Calculated properties

The Sb_Sn defect in rhombohedral ordered Sn0.2Ge0.2Si0.6 (R-3m, rhombohedral) (site fraction 1/6) was studied in DFT (LDA) (remark: doubtful: it includes the strain energy of another functional's geometry), where its substitution energy equals 0.54 eV.

orthorhombic F5 Rb2 Sb1 (Cmcm, orthorhombic) was studied in SevenNet-l3i5 (machine-learned potential), where its formation energy equals -2.70 eV/atom.

Within r²SCAN+SOC, the As_N defect (next to 4 Hf) in orthorhombic Cu1 Hf2 La1 N4 (Cmcm, orthorhombic) (site fraction 1/16) (remark: doubtful: it includes the strain energy of another functional's geometry) is found to have a substitution energy of 2.65 eV.

Within MACE-MPA-0 (machine-learned potential), the O_i⁰ defect in tetragonal Nb2 Pd9 Zn1 (P4/mmm, tetragonal) (relative to the pure elements, supercell of 24 atoms) is found to have a formation energy of -0.45 eV.

Within HISS, the (100) surface plane of monoclinic Co1 Ni1 Ru1 (C2/m, monoclinic) (20.9 Å thick film) (remark: doubtful) is found to have a work function of 3.85 eV.

Within DFT-r2SCAN, the Ir_i⁰ defect in monoclinic Ca3 Ir2 Si4 (C2/m, monoclinic) (simulation box of 27 atoms) is found to have a density of states within about 0.4 eV of the Fermi level of 0.348 states/eV per atom.

Within WC, rhombohedral Bi2 O6 Sr1 Zr1 (R3, rhombohedral) (remark: doubtful: it includes the strain energy of another functional's geometry) is found to have a formation energy of -2.24 eV/atom.

monoclinic Cr2 F8 Mn1 Zn1 (C2/m, monoclinic) was studied in DFT-HSE06 (remark: not the ground state), where its lattice constant a equals 6.901 Å, its lattice constant b equals 6.657 Å and its lattice constant c equals 6.728 Å.

Within SevenNet-l3i5 (machine-learned potential), the (11-20) surface plane of rhombohedral As4 B1 Ga2 In1 (R3m, rhombohedral) (5.9 Å thick film) is found to have a surface energy of 0.24 J/m2.

Within DFT-r2SCAN, the (10-10) surface plane of hexagonal Fe1 Pt2 (P-62m, hexagonal) (12.7 Å thick film) is found to have a density of states within about 0.2 eV of the Fermi level of 0.646 states/eV per atom, a spin polarisation near the Fermi level of -54.56 % and a largest spin moment on one atom of 3.470 μB.

The Br_Cl defect in a sheet of Cl1 Li1 O2 (site fraction 1/8) was studied in HSEsol, where its theoretical widest gap near the Fermi level equals 4.809 eV and its theoretical gap between filled and empty levels equals 4.809 eV.

Within GAM, the Vac_Na⁰ defect (site 2 of 2) in monoclinic Bi1 La1 Na2 Te4 (P2/m, monoclinic) (simulation box of 32 atoms) is found to have a theoretical widest gap near the Fermi level of 1.272 eV and a theoretical gap between filled and empty levels of 0.000 eV.

Within DFT-PBEsol, Y substituting for Hf in HfVMn4 (F-43m) (1 in 4) is found to have a substitution energy of 1.77 eV.

A neutral Cr vacancy in MoCr4 (I4/m) (25-atom cell, Mo-rich) was studied in r²SCAN+SOC (remark: doubtful: it includes the strain energy of another functional's geometry), where its formation energy equals 3.06 eV.

tetragonal Ag1 In2 Zr1 (P4/mmm, tetragonal) was studied in DFT-r2SCAN, where its density of states within about 0.4 eV of the Fermi level equals 0.372 states/eV per atom.

Within DFT-r2SCAN, orthorhombic Ag4 Br1 Cl5 Cs2 (Amm2, orthorhombic) is found to have a mean distance from Cl to its 2 nearest neighbours of 2.576 Å.